First-principles data

DFT-LDA run on wurtzite-type AlN with boron substituted on 8.33% of the cation sites, (0001) film, εxx = εyy = -3%, single SQS cell (Al₄₄B₄N₄₈), single ferroelectric domain (remark: the same calculation in r2SCAN+rVV10 missed its lab check) finished: d33,f (clamped film, out-of-plane) = 2.03 pm/V
DFT-LDA run on Ge-doped antipolar orthorhombic Pbca Hf₀.₅Zr₀.₅O₂ with 6.25% of the cation sites occupied by Ge, on a (111) polar-phase template at +1% epitaxial strain, in its own energetically favored orientation, one Hf₁₅Zr₁₅Ge₂O₆₄ quasirandom configuration (remark: not checked against measurements) finished: shortest edge length of the pseudo-cubic unit cell = 4.980 Å, intermediate pseudocubic lattice constant = 5.029 Å, longest edge of the pseudocubic cell = 5.196 Å
DD-RSH-CAM run on orthorhombic Ta₃N₅, Na interstitial (Naᵢ) (remark: a lower state may be missing; this method missed its lab check) finished: most positive thermodynamically stable charge state = 1 e, lowest charge state that is stable = 0.00 e
DFT-LDA run on defective CaTiO₃ in the perovskite structure with 1 O vacancy and 1 Ti-site Ca per 8 f.u., minimum-energy configuration among those sampled, fully optimized, P1 symmetry, a ≤ b ≤ c in pseudocubic notation (remark: not checked against measurements) finished: lattice parameter along the a axis = 3.795 Å, cell length b = 3.798 Å, cell length c = 3.821 Å, cell volume divided by the number of formula units = 55.06 Å3, mean bridging-anion bond angle between neighbouring octahedra = 151.3 °, maximum deviation from 90° of the angles between lattice vectors = 1.5 °
ωB97M-V/SMD//B3LYP-D4 with no outer waters and a literature proton hydration energy run on the aqueous equilibrium [Ga(C3H2O4)(H2O)4]⁺ ⇌ [Ga(C3H2O4)(OH)(H2O)3] + H⁺, ligand, in any protonation state: malonate (remark: this method missed its lab check; the method's mean absolute error on like measurements is 4.1 log units) finished: acidity constant pK_a at 25 °C = -0.8, standard Gibbs free energy of reaction at 25 °C = -4.7 kJ/mol
HSE06 on r2SCAN geometries run on amorphous Ga-Zn oxide (Ga:Zn = 5:1), O atom (bonded to 2 Ga and 1 Zn; 3.50 Å from the defect) at an O vacancy (charge 0; the missing O was bonded to 2 Ga and 1 Zn; nearest metals Ga at 1.6 Å, Ga at 1.8 Å, Zn at 2.5 Å, Ga at 3.0 Å and Ga at 3.3 Å) (remark: such values missed their lab check; a learned potential made the glass) finished: ¹⁷O quadrupolar coupling constant C_Q = 5.46 MHz
HSE06 hybrid DFT run on a Si vacancy near the interface of Si3N4 on Si(001), 1.1 Å into the Si from interface 2, at a site bonded to 2 N + 2 Si (remark: one site in one model; a metastable level; includes a wider rearrangement of the stack; this method missed its lab check) finished: 0/-1 trap level above the silicon valence band edge = 0.52 eV, E_CBM(Si) − ε(0/-1) = 0.61 eV, Fermi level above the amorphous Si₃N₄ VBM at which charge states 0 and -1 have equal formation energy = 1.94 eV, energy from the 0/-1 transition level up to the amorphous Si₃N₄ CBM = 2.50 eV
r2SCAN meta-GGA run on Si2 W1 [I4/mmm], C11b crystal, compressed along [110], cell otherwise free to relax finished: elastic strain energy per atom under a compressive strain of 12% = 369.8 meV/atom, elastic strain energy per atom under a compressive strain of 14% = 516.8 meV/atom
HSE06-D3//r2SCAN+rVV10 run on dried amorphous SiO₂ with strained, exposed Si sites, 1.4 free OH/nm² and adsorbed Si₂H₆, coverage 0.69 per nm², reacted: split into Si2H5 (on O) and H (on Si), 1 Si-H bond opened (remark: the same calculation in r2SCAN+rVV10 missed its lab check; one small patch, and a learned potential made the glass; the surface is metastable, as it has a lower form; other products may be lower) finished: reactive adsorption energy from the gas (negative if exothermic) = -2.96 eV
transition-state theory on optB88-vdW//r2SCAN+rVV10 run on bare (110) face of tungsten, reaction AlCl3 → AlCl2* + Cl* at a full inhibitor layer of (dimethylamino)trimethylsilane (bound by SiMe3(NMe2) → SiC5H14N* + ½ H2; 2.0 per nm²), 1.48 nm² slab cell, gas phase at 10 Pa (remark: not checked against measurements; from a constrained structure, not a true saddle; other bonds change too; the inhibitors move aside, over an unknown barrier; the top may be a constrained point on the way into the layer; with estimated vibrations) finished: log10 of the net turnover frequency in s⁻¹ at 150 °C, neglecting competing reactions = 4.3, log10 of the net turnover frequency in s⁻¹ at 250 °C, neglecting competing reactions = 4.3, log10 of the net turnover frequency in s⁻¹ at 350 °C, neglecting competing reactions = 3.5
HSE06 hybrid DFT run on Mg1 O1, magnesium–oxygen divacancy (Vac_Mg–Vac_O), charge -1, spin 1/2, about C4v symmetry, nucleus: O with 6 Mg at 2.09 to 2.11 Å, 6.33 Å from the atom with the most spin, mean of 4 alike finished: smallest-magnitude principal value of the ¹⁷O hyperfine tensor = -1.16 MHz, ¹⁷O HFC principal value Aii (second largest in magnitude) = -1.19 MHz, oxygen-17 hyperfine interaction tensor eigenvalue farthest from zero = -1.53 MHz, core correction A1c to the ¹⁷O Fermi-contact hyperfine coupling = 0.03 MHz
HSE06 hybrid DFT run on O vacancy with added S near the interface of SiO2 on Si3N4, d_int = 0.2 Å (in a-Si₃N₄, from interface #1) (remark: one site in one model; not checked against measurements) finished: passivation reaction energy (negative if exothermic) exchanging atoms with orthorhombic S8 (Fermi level at mid-gap of amorphous Si3N4) = -1.26 eV, E_pass for H₂S passivation with H₂ evolution, negative if exothermic, EF = midgap of amorphous Si₃N₄ = -0.83 eV